Simulation summary

crystal; system; method; shortest distance from the molecule's O to the sheet's C [Å]; shortest distance from the molecule's O to the sheet's H [Å]; N-O bond length in the molecule [Å]; largest displacement of an atom of the sheet [Å]; net spin moment [μB]
single NO molecule on a suspended graphene membrane with one hydrogen-passivated pore (six atoms of one ring removed, 6 edge sites, one H per site); in its physisorption well; r2SCAN+rVV10; 3.04; 2.65; 1.166; 0.35; 1